{"compound": "Si3N4 on Si(001)", "system": "Si atom (bonded to 1 H at 1.48 Å, 2 N at 1.73 to 1.75 Å and 1 Si at 2.41 Å; bonded to the added H; 0.2 Å into the amorphous Si3N4 from the interface) at interstitial H (charge -1; 0.8 Å into the Si from the interface) in a stack", "method": "HSE06 ΔSCF", "remark": "atoms' shifts narrowly missed their lab check; one small model of the interface; the frozen core made Si's shifts 12% too large in test molecules", "Si 2p BE shift vs. the same atom without the defect [eV]": -1.27}
{"compound": "fully strained Si on Si0.75Ge0.25(001)", "system": "Si atom (bonded to 1 H at 1.70 Å and 4 Si at 2.35 to 2.54 Å; bonded to the added H; 0.9 Å into the Si from the interface) at interstitial H (charge -1; 1.9 Å into the Si from the interface) in a stack", "method": "PBEsol ΔSCF on HSE06 geometries", "remark": "atoms' shifts narrowly missed their lab check; one small model of the interface; the frozen core made Si's shifts 12% too large in test molecules; includes this model's interface dipole", "Si 2p core-level shift (CLS) from the mean binding energy inside the Si0.75Ge0.25 in the absence of the defect [eV]": -0.38, "Si 2p ΔBE (initial-state part, ref. mean BE inside Si0.75Ge0.25 without the defect) [eV]": -0.42, "ΔEB(Si 2p), final-state component, referred to the average line inside the Si0.75Ge0.25 in the defect-free structure [eV]": 0.04}
{"compound": "model 3 of the SiO2/Si(001) interface", "system": "Si atom (bonded to 1 H at 1.48 Å and 3 Si at 2.32 to 2.33 Å; bonded to the added H; 2.0 Å into the Si from the interface) at a Si vacancy with added 2 H (charge 0; 3.4 Å into the Si from the interface) in a stack", "method": "r²SCAN ΔSCF on HSE06 geometries", "remark": "atoms' shifts narrowly missed their lab check; one small model of the interface; the frozen core made Si's shifts 12% too large in test molecules", "Si 2p BE shift vs. the same atom without the defect [eV]": 0.01}